Computed values

Crystal & Space group & System & Method & Minimum direct G0W0 band gap with spin-orbit coupling (HSE06 starting point) [eV] & Minimum direct gap minus fundamental gap (G0W0 on HSE06, with spin-orbit coupling) [eV] \\
\hline
ScRhTe & F-43m & start: HSE06 & G0W0@HSE06 (with r²SCAN's spin-orbit coupling added) & 0.83 & 0.00 \\